DFT results

compound  case  method  remark  result
amorphous Al2O3 with 7.2 F per nm²  surface Al atom (bonded to 3 O and F, and to F of the adsorbate; 3.0 Å below the adsorbate-free surface's top heavy atom) beside reacted HF (split into F (on Al) and H (on O)), coverage 0.90 per nm²  PBEsol ΔSCF on r2SCAN+rVV10 geometries  its lab check passed, but had no case like this; one small patch, and a learned potential made the glass; the surface is metastable, as it has a lower form; other products may be lower  Al 2p3/2 CLS relative to the substrate component 0.36 eV
clean NiAl(110) slab  surface Al atom (bonded to 6 Ni and 3 Al, and to F of the adsorbate; 0.1 Å above the adsorbate-free surface's top heavy atom) beside reacted CF2 (split into CF (on Al and Ni) and F (on Al)), 1.08 nm⁻² coverage  PBEsol ΔSCF on r2SCAN+rVV10 geometries  its lab check passed, but had no case like this; other products may be lower  Al 2p3/2 CLS relative to the substrate component 0.46 eV
clean RuAl(110) slab  Al atom (bonded to 2 C and Cl, and to 2 Ru and Al of the surface) of intact adsorbed AlMe2Cl, 1.00 nm⁻² coverage  RPBE ΔSCF on r2SCAN+rVV10 geometries  not checked against measurements; at best metastable, as a reacted form is lower  ΔE$_B$(Al 2p3/2) relative to Al bound to 2 C and Cl in gaseous Me2AlCl, after adding the work function Φ of the adsorbate-free surface -2.80 eV
(3NH$_2$ + NH$_3$)/AlN(0001) with one adsorbate on each top-layer Al  Al atom (bonded to 3 Cl, and to 3 N of the surface) of intact adsorbed AlCl3, 1.00 nm⁻² coverage  PBEsol ΔSCF on r2SCAN+rVV10 geometries  not checked against measurements; the slab has an unscreened polarization field  Al 2p3/2 BE shift from Al with 3 bonded Cl neighbors in AlCl$_3$ vapor -5.02 eV
amorphous SiO2 with 4.1 Si-CH3 per nm²  Al atom (bonded to 3 C, and to O of the surface) of intact adsorbed AlMe3, coverage 0.69 per nm²  PBEsol ΔSCF on r2SCAN+rVV10 geometries  not checked against measurements; one small patch, and a learned potential made the glass; at best metastable, as a reacted form is lower  Al 2p3/2 XPS binding energy relative to that of Al with 3 C neighbours in trimethylaluminium vapour -2.11 eV